First-principles data

Task: estimate the HSE06 result for the (100) InAl₅As₆ surface (C2) (12.2 Å film).
Answer: electron affinity (EA) 4.05 eV

Task: estimate the HISS result for a neutral In-on-Se antisite in In3Se2 (Fdd2) (30-atom cell).
Answer: DOS within ~0.4 eV of EF 0.216 states/eV per atom